{"compound": "PbSiGe2", "space_group": "Pmm2, no. 25", "system": "Si-site P, doped with 25% phosphorus", "method": "DFT-PBEsol", "lattice constant a [angstrom]": 4.219, "length of lattice vector b [angstrom]": 4.168, "c [angstrom]": 5.955, "average distance from the dopant site to its 4 nearest neighbors [angstrom]": 2.588, "relative change in mean atomic volume [%]": 0.612}
{"compound": "AlB2-type ScB2", "space_group": "P6/mmm", "method": "DFT-r2SCAN", "lattice constant a [angstrom]": 3.146, "c [angstrom]": 3.535, "density [g/cm3]": 3.649, "average nearest-neighbor distance ⟨dNN⟩ [angstrom]": 2.056, "mean interatomic distance between scandium and its 12 nearest neighbouring atoms [angstrom]": 2.534, "expt.": "a = 3.146, c = 3.518 Å (hexagonal), density 3.67 g/cm³ (hexagonal)"}
{"compound": "Hf3ZrO8", "space_group": "Amm2, no. 38", "method": "DFT-PBEsol", "lattice constant a [angstrom]": 3.561, "length of lattice vector b [angstrom]": 7.120, "c [angstrom]": 10.28}
{"compound": "InGaSSe", "space_group": "R3m, no. 160", "method": "PBE+D3(BJ)", "lattice constant a [angstrom]": 3.820, "c [angstrom]": 24.00, "density [g/cm3]": 4.857, "average nearest-neighbor distance ⟨dNN⟩ [angstrom]": 2.507, "average layer-to-layer distance [angstrom]": 7.999}
{"compound": "Bi4Sb2Te9", "system": "Ti substituting for Sb in a sheet, 1 in 4", "method": "DFT-PBEsol", "lattice constant a [angstrom]": 4.323, "length of lattice vector b [angstrom]": 11.35, "vertical height h between the lowest and highest atoms [angstrom]": 7.515, "average distance from the dopant site to its 6 nearest neighbors [angstrom]": 2.826, "per-atom area change ΔA/A0 [%]": -0.252}
{"compound": "K2CdSiSe4", "space_group": "I-4", "system": "Li substituting for Cd, 1 in 4", "method": "DFT-PBE", "lattice constant a [angstrom]": 7.468, "c [angstrom]": 8.864, "average distance from the dopant site to its 4 nearest neighbors [angstrom]": 2.548, "relative change in mean atomic volume [%]": -0.898}
{"compound": "MgPbSSe", "space_group": "R3m", "system": "Cl substituting for Se, 14.3% Cl", "method": "DFT-PBEsol", "lattice constant a [angstrom]": 3.930, "c [angstrom]": 20.45, "average distance from the dopant site to its 6 nearest neighbors [angstrom]": 2.940, "relative change in mean atomic volume [%]": -0.413}
{"compound": "CuBiOTe", "space_group": "P4/nmm, no. 129", "system": "Te-site Sb, 1 of 8 replaced", "method": "DFT-PBE", "lattice constant a [angstrom]": 4.046, "c [angstrom]": 9.828, "average distance from the dopant site to its 4 nearest neighbors [angstrom]": 2.640, "relative change in mean atomic volume [%]": 0.236}
{"compound": "rhombohedral zinc indium sulfide", "method": "PBE+D3(BJ)", "lattice constant a [angstrom]": 3.884, "c [angstrom]": 36.50, "expt.": "a = 3.85, c = 37.06 Å (α)"}
{"compound": "Ga4TeSe3", "space_group": "P3m1, no. 156", "system": "Se-site Cl (site 2 of 3), doped with 3.7% chlorine", "method": "PBE+D3(BJ)", "lattice constant a [angstrom]": 3.865, "c [angstrom]": 16.03, "average distance from the dopant site to its 3 nearest neighbors [angstrom]": 2.585, "relative change in mean atomic volume [%]": 0.070}
{"compound": "zinc-blende gallium arsenide", "space_group": "F-43m, no. 216", "method": "DFT-r2SCAN", "lattice constant a [angstrom]": 5.669, "expt.": "a = 5.65 Å (unstrained)"}
{"compound": "CdI2-type platinum dioxide", "method": "rev-vdW-DF2", "lattice constant a [angstrom]": 3.151, "c [angstrom]": 4.079, "density [g/cm3]": 10.75, "average nearest-neighbor distance ⟨dNN⟩ [angstrom]": 2.047, "mean interatomic distance between platinum and its 6 nearest neighbouring atoms [angstrom]": 2.047, "expt.": "a = 3.08, c = 4.19 Å (hexagonal), density 10.2 g/cm³"}